At the hybrid DFT (HSE06) level, TiNbCo₆ (Fm3̄m, cubic) shows a density of states within about 0.2 eV of the Fermi level of 0.217 states/eV per atom.

According to vdW-DF2, MnFe₂CoNi (Fmm2, orthorhombic) (under uniaxial strain of +2% in the [010] direction) has a density of states within about 0.2 eV of the Fermi level of 1.250 states/eV per atom, a spin polarisation near the Fermi level of -4.42 % and a largest spin moment on one atom of 2.099 μB.